{"formula": "V₂Ni₁₂Si₇", "sg": "P3̄", "xc": "HSEsol", "magnetization M [μB/atom]": 0.28}
{"formula": "Ti5Mo3", "sg": "P4/mmm", "xc": "r2SCAN+rVV10", "remark": "doubtful: it includes the strain energy of another functional's geometry", "E_f [eV atom⁻¹]": -0.03}